Simulation summary

Q: What does DFT-PBEsol give for ordered Mg0.25Zn0.75Se in P-43m, no. 215?
A: The lowest zone-center optical phonon frequency (negative if imaginary) is 67.89 cm-1, the average electronic part of the relative permittivity is 6.649, the mean phonon thermal conductivity κ_ph at a temperature of 300 K is 12.17 W/mK, the direction-averaged lattice contribution to the thermal conductivity at room temperature with every element isotopically pure is 12.67 W/mK, the long-wavelength refractive index n_∞ averaged over polarisation directions is 2.579 and the Δn (n_e − n_o) is 0.000.

Q: What does hybrid DFT (HSE06) give for LaAlBr6 in Fm-3m (remark: without LO-TO splitting)?
A: The highest-frequency Γ mode without LO–TO splitting is 259 cm-1.

Task: estimate the hybrid DFT (HSE06) result for La2 Mg2 Pd1 in I4/mmm, no. 139 (biaxially strained by +1.5% in the (001) plane).
Answer: calculated E_g 0.00 eV

Q: What does vdW-DF3-opt1 give for Be2 P4 Si1 Sn1 in I-4, no. 82?
A: The formation energy is -0.32 eV atom⁻¹.